DFT results

DFT-r2SCAN gives Sr₄Mg₃Rh₂ (C2/m, monoclinic) an elastic modulus c46 of -5.3 GPa. DFT-r2SCAN predicts that Y2Rh2Zn3 (C2/m) has an elastic modulus c44 of 71.5 GPa, an elastic modulus c55 of 46.5 GPa, an elastic modulus c66 of 33.5 GPa, an elastic modulus c15 of 1.8 GPa, an elastic modulus c25 of 3.4 GPa and an elastic modulus c35 of 18.4 GPa. r2SCAN+rVV10 gives beta-copper(I) iodide (P-3m1, trigonal) an elastic modulus c11 of 61.5 GPa, an elastic modulus c12 of 26.6 GPa, an elastic modulus c13 of 8.3 GPa, an elastic modulus c33 of 34.2 GPa, an elastic modulus c44 of 6.4 GPa and an elastic modulus c14 of 0.1 GPa. r2SCAN+U predicts that Sr₂YCu₂NiO₇ (Ima2, orthorhombic) has an elastic modulus c11 of 192 GPa, an elastic modulus c12 of 76.7 GPa, an elastic modulus c13 of 73.4 GPa, an elastic modulus c22 of 240 GPa, an elastic modulus c23 of 89.4 GPa and an elastic modulus c33 of 263 GPa. DFT-r2SCAN predicts that Co₃Ni₂Pt₂ (C2/m, monoclinic) has an elastic modulus c44 of 140 GPa, an elastic modulus c55 of 86.0 GPa, an elastic modulus c66 of 127 GPa, an elastic modulus c15 of -35.7 GPa, an elastic modulus c25 of -3.2 GPa and an elastic modulus c35 of 11.8 GPa. DFT-r2SCAN predicts that Sc₅Ge₃ (P6₃/mcm, hexagonal) has an elastic modulus c11 of 211 GPa, an elastic modulus c12 of 52.2 GPa, an elastic modulus c13 of 36.5 GPa, an elastic modulus c33 of 155 GPa and an elastic modulus c44 of 67.8 GPa. DFT-r2SCAN predicts that Zr₂PdZn₃ (Fmmm, orthorhombic) has an elastic modulus c11 of 140 GPa, an elastic modulus c12 of 85.7 GPa, an elastic modulus c13 of 85.0 GPa, an elastic modulus c22 of 225 GPa, an elastic modulus c23 of 80.3 GPa and an elastic modulus c33 of 230 GPa. r2SCAN+rVV10 predicts that La4IrSe2S (P2/m) has an elastic modulus c11 of 99.8 GPa, an elastic modulus c12 of 49.1 GPa, an elastic modulus c13 of 49.2 GPa, an elastic modulus c22 of 130 GPa, an elastic modulus c23 of 58.7 GPa and an elastic modulus c33 of 109 GPa. r2SCAN+U gives ZnMn₂CrO₆ (P1, triclinic) an elastic modulus c11 of 340 GPa, an elastic modulus c12 of 165 GPa, an elastic modulus c13 of 131 GPa, an elastic modulus c22 of 333 GPa, an elastic modulus c23 of 128 GPa and an elastic modulus c33 of 291 GPa. DFT-r2SCAN predicts that Tb₃ONSe₂ (C2/m, monoclinic) has an elastic modulus c11 of 149 GPa, an elastic modulus c12 of 46.7 GPa, an elastic modulus c13 of 41.0 GPa, an elastic modulus c22 of 169 GPa, an elastic modulus c23 of 62.7 GPa and an elastic modulus c33 of 144 GPa. DFT-r2SCAN predicts that LaNiZr₂N₄ (Cmcm, orthorhombic) has an elastic modulus c44 of 114 GPa, an elastic modulus c55 of 99.7 GPa and an elastic modulus c66 of 113 GPa. r2SCAN+rVV10 predicts that CdC₂O₂N₂H₆I₂ (P-1, triclinic) has an elastic modulus c44 of 11.4 GPa, an elastic modulus c55 of 4.5 GPa, an elastic modulus c66 of 8.7 GPa, an elastic modulus c14 of 2.3 GPa, an elastic modulus c15 of -1.4 GPa and an elastic modulus c16 of -3.1 GPa.